When Nb6Cu3Ag in Amm2 (-2.25% biaxial strain in the (010) plane) is calculated with HSE, the average DOS within approximately ±0.2 eV of the Fermi level is 0.434 states/eV per atom, the strain energy is 16.82 meV atom⁻¹ and the mean in-plane stress (negative in compression) is -7.724 GPa.